DFT results

crystal, space group, case, functional, remark, surface formation energy [J m-2]
GaO, Pbca, (010) surface, r2SCAN, -, 1.08
O₁₃Sr₅V₃, "P6̄, no. 174", (0001) surface, r2SCAN, may be polar, 0.67